DFT (LDA) gives HgAl2Te4 (mercury aluminum telluride) (I-4) a volume of 30.5 Å³ per atom.
PET-MAD-S 1.6 (machine-learned potential) predicts that NaLiSe (P42/mmc) has a volume of 22.3 Å³ per atom.